First-principles data

r2SCAN+rVV10 gives tricarbonyl(trimethylenemethane)ruthenium adsorbed on amorphous HfO2 with 6.7 OH per nm² (1.19 nm² cell) (remark: one patch of a glass that a learned potential made) a minimum interatomic distance between O of the adsorbed molecule and H of the substrate surface of 2.25 Å and a net charge of the adsorbed molecule by Bader charge analysis of 0.00 e.

r2SCAN+rVV10 predicts that dicarbonyl(cyclopentadienyl)(ethyl)ruthenium adsorbed on W native oxide, modeled as a-WO3 with 4.1 OH/nm² (1.46 nm² periodic slab model) (remark: one patch of a glass that a learned potential made) has a minimum interatomic distance between O of the adsorbed molecule and H of the substrate surface of 1.96 Å and a net charge of the adsorbed molecule by Bader charge analysis of 0.03 e.

r2SCAN+rVV10 predicts that tricarbonyl(trimethylenemethane)ruthenium adsorbed on a full inhibitor layer of acetylacetone (enol) (bound by Hacac + OH* → C5H7O2* + H2O; 3.6 per nm²), less one molecule per cell, on amorphous Al2O3 surface bearing 7.2 OH groups per nm² (1.11 nm² periodic slab model) (remark: one patch of a glass that a learned potential made; the slab has a lower form) has a minimum interatomic distance between O of the adsorbed molecule and H of the substrate surface of 2.26 Å, a z-position of the precursor Ru relative to the top heavy atom of the undisturbed layer of 1.2 Å and a net charge of the adsorbed molecule by Bader charge analysis of -0.01 e.

r2SCAN+rVV10 gives W(CO)6 adsorbed on amorphous SiO2 surface bearing 4.1 OH groups per nm² (1.45 nm² periodic slab model) (remark: one patch of a glass that a learned potential made; the slab has a lower form) a minimum interatomic distance between O of the adsorbed molecule and H of the substrate surface of 1.90 Å and a net charge of the adsorbed molecule by Bader charge analysis of 0.00 e.

r2SCAN+rVV10 gives tricarbonyl(trimethylenemethane)ruthenium adsorbed on a full inhibitor layer of acetic acid (bound by AcOH + OH* → C2H3O2* + H2O; 4.1 per nm²), less one molecule per cell, on amorphous TiO2 surface bearing 4.1 OH groups per nm² (1.46 nm² periodic slab model) (remark: one patch of a glass that a learned potential made) a minimum interatomic distance between O of the adsorbed molecule and H of the substrate surface of 2.05 Å, a z-position of the precursor Ru relative to the top heavy atom of the undisturbed layer of 1.1 Å and a net charge of the adsorbed molecule by Bader charge analysis of 0.00 e.